When SnSe2 (P42/nmc) is calculated with r²SCAN+rVV10, the magnetic moment is 0.00 μB/atom. We ran r²SCAN+rVV10 on CsRbSn₂I₅Br (Pmc2₁) and found that its bulk modulus is 17 GPa.